Simulation summary

| compound | space group | functional | 44 component of the elastic stiffness tensor in Voigt notation [GPa] | 55 component of the elastic stiffness tensor in Voigt notation [GPa] | 66 component of the elastic stiffness tensor in Voigt notation [GPa] | 15 component of the elastic stiffness tensor in Voigt notation [GPa] | 25 component of the elastic stiffness tensor in Voigt notation [GPa] | 35 component of the elastic stiffness tensor in Voigt notation [GPa] |
|---|---|---|---|---|---|---|---|---|
| LaTiOSe$_2$ | C2/m | r2SCAN | 58.5 | 39.3 | 57.4 | 2.2 | -1.4 | 10.4 |